otherwise clean (110)-oriented GaSb surface, reaction C(CH3)3* → H* + CH2C(CH3)2(g) (β-hydride elimination; the group's β H atom goes to a surface Sb atom that is bonded to its site) at two bonded surface atoms (Ga-C(CH3)3 and bare Sb), periodic surface cell, 1.58 nm² by r²SCAN+rVV10 -> d(H–Sb) at the TS (bond formed) 1.79 Å, d(C–H) at the TS (bond cleaved) 1.89 Å, transition-state interatomic distance of the Ga–C bond broken in the reaction, smaller of two values 2.11 Å, TS bond length of the longer of the two Ga–C bonds that are cleaved 2.88 Å, lower limit of the transition-state imaginary frequency 847 cm-1